We ran PBE on tetragonal HfFe4As2 [P4_2/mnm] and found that its net magnetic moment is 0.95 μB/atom.
We ran HSE06 on orthorhombic WVO4 [Cmmm] and found that its largest spin moment on one atom is 1.851 μB.
When Ti5Nb3 [Pm] is calculated with PBEsol, the density of states within about 0.2 eV of the Fermi level is 1.198 states/eV per atom.
We ran revPBE on monoclinic Ta5Nb [P2/m] (+1.2% [001] uniaxial strain) and found that its computed band gap is 0.00 eV.
When monoclinic KCr3O8 [C2/m] (-1% [001] uniaxial strain) is calculated with PBEsol, the computed band gap is 0.27 eV.
When monoclinic ordered Hf0.5Zr0.5NbN2 [P2/m] is calculated with PBEsol, the volume is 11.0 Å³/atom.
We ran PBEsol on orthorhombic TiNbSi2 [Cmmm] (biaxially strained by +2.4% in the (001) plane) (remark: without LO-TO splitting) and found that its highest zone-center phonon frequency is 378 cm-1.
We ran MACE-MPA-0 (machine-learned potential) on tetragonal ordered Mg0.25Hg0.25Zn0.5Te [P-4m2] (remark: without LO-TO splitting) and found that its highest zone-center phonon frequency is 256 cm-1.